Simulation summary

## HNMe2 adsorbed on α-cristobalite SiO2(101) with 4.9 F per nm², adsorbed as the whole molecule, 0.61 per square nanometre
r2SCAN+rVV10 results
remark: not checked against measurements
ΔE_ads (negative means binding): -0.70 eV